Simulation summary

[r²SCAN+rVV10] Al2AsSb [P3m1], -0.5% biaxial strain in the (0001) plane: elastic strain energy = 0.613 meV/atom, average in-plane stress (tensile positive) = -0.748 GPa
[PBEsol] 2H-SiC [P63mc, no. 186], uniaxially strained by -4.5% along [0001]: elastic strain energy = 36.72 meV/atom, uniaxial stress (+ tensile, − compressive) = -25.14 GPa